CoNi₂InSb (space group P6̄m2), -0.75% axial strain in the [11̄00] direction; OFR2; DOS within ~0.2 eV of E_F 0.889 states/eV per atom
NiCuIn (space group Imma), 4.5 GPa; AM05; DOS within ~0.2 eV of E_F 0.501 states/eV per atom